## Pt5Au3Ag2 (P1, no. 1)
DFT-PBE results
remark: doubtful: it includes the strain energy of another functional's geometry
energy of mixing ΔE_mix (reference states: Au4Ag and Pt4Ag, both in space group C2/m): 36.03 meV atom⁻¹